Calculated properties

* (0001) surface of fluorinated α-Al2O3, 10.2 F atoms/nm², ligand transfer F* + GeCl4 → Cl* + GeFCl3, which hands Cl to a top Al atom (originally bonded to 2 O and 2 F), 1.37 nm² slab cell: r2SCAN+rVV10 (remark: the starting site has a lower form) chlorine-aluminum distance in the transition-state geometry, for the bond that forms 2.19 Å, germanium-fluorine distance in the transition-state geometry, for the bond that forms 1.97 Å, Ge-Cl separation at the saddle point (bond broken in the reaction) 2.65 Å, F-Al separation at the saddle point (bond broken in the reaction) 1.81 Å, minimum possible magnitude of the TS imaginary frequency 63 cm⁻¹